First-principles data

formula; case; method; remark; result
the aqueous cleavage of the Si-O bond of SiF3-OH by water (helped by H3PO4); 3 further explicit waters, etchant at 1 mol/L, associative path; ωB97M-V/SMD//B3LYP-D4; "this method missed its lab check; a structure keeps a stray imaginary mode"; E_elec(TS3, H transfer) − ΣE_elec(isolated reactants) -40.5 kJ/mol
the aqueous cleavage of the Si-C bond of SiH-CH2 at a corner of the cage Si4(CH2)6, whose other corners bear H (a cluster model of SiC) by acid hydrolysis with H3O⁺; 3 further explicit waters, etchant at 1 mol/L, dissociative path; ωB97M-V/SMD//B3LYP-D4; "this method missed its lab check; no saddle was found, so a constrained structure stands in for it; probably too high, as the hydronium must stay beside the bond"; ΔE(TS3) from separated reactants, Si–O formation with H transfer 111.0 kJ/mol
the aqueous cleavage of the Si-N bond of Si(NH2)2(OH)-NH2 (a cluster model of silicon nitride) by F⁻; 3 further explicit waters, etchant at 1 mol/L, associative path; ωB97M-V/SMD//B3LYP-D4; this method missed its lab check; "E_elec(TS3, H transfer) − ΣE_elec(isolated reactants) -32.1 kJ/mol; electronic energy of the fourth intermediate (an adduct) with respect to the isolated reactants -43.3 kJ/mol; relative electronic energy of adduct IM5 (separated reactants as zero) -42.6 kJ/mol; TS4 electronic energy relative to infinitely separated reactants (Si-N bond scission) -40.2 kJ/mol"
aqueous oxidation of the Ge-Ge bond of Ge(OH)2-Ge on an edge of a ten-atom cage cut from germanium and capped with H, as on a (100) face (a cluster model of germanium) by peracetic acid; with 3 extra water molecules treated explicitly, 1 mol L⁻¹ etchant, oxidation via a multistep mechanism; ωB97M-V/SMD//B3LYP-D4; "this method missed its lab check; probably too high, as this functional overestimates saddles with a long O-O bond"; electronic energy of the third transition state relative to the separated reactants (2 Ge-O bonds form, Ge-Ge breaks and O-O breaks) 29.1 kJ/mol